Calculated properties

Task: estimate the r2SCAN+U result for La2NiAlO6 in C2/m.
Answer: electron effective mass m_n* (density of states) 1.6 m₀, N_c at 300 K 5e+19 per cm³, gap to the next-higher conduction band in the same spin channel 4.23 eV, spin splitting between the conduction band edges 1.71 eV, hole mass 2.1 m₀ and density-of-states mass m_d* for holes 2.9 m₀

Task: estimate the r²SCAN result for La2TcO6 in P21/c.
Answer: electron effective mass m_n* (density of states) 1.3 m₀, N_c at 300 K 3.6e+19 per cm³, gap to the next-higher conduction band in the same spin channel 0.10 eV, spin splitting between the conduction band edges 0.36 eV, hole mass 5.4 m₀ and density-of-states mass m_d* for holes 4.4 m₀